{"compound": "PbS", "space_group": "Cmcm", "system": "at 8 GPa", "method": "HSE06", "median of the energy distribution of optical transitions [eV]": 3.721}
{"compound": "ordered Ga0.8Al0.2P", "space_group": "I-4m2", "system": "at 3 GPa", "method": "TASK", "median of the energy distribution of optical transitions [eV]": 5.778}